We ran PBE0-D3(BJ) on r2SCAN+rVV10 geometries on the reaction Si-OH + HF → Si-F + H2O of one molecule with one Si-OH bond in amorphous SiO2 with one OH group to six Si (modelled as Si36O75H6) (at one 1.61 Å bond picked as typical, with the attacked Si bonded to 4 O, and the leaving O to 1 H and 1 Si at an angle of 124° to the bond) (remark: the glass is a bond-switching model) and found that its calculated gap of the cell at Γ (before the molecule comes) is 8.20 eV, its calculated gap of the cell at Γ (with the molecule beside it, before it reacts) is 8.26 eV and its calculated gap of the cell at Γ (in the product) is 8.23 eV.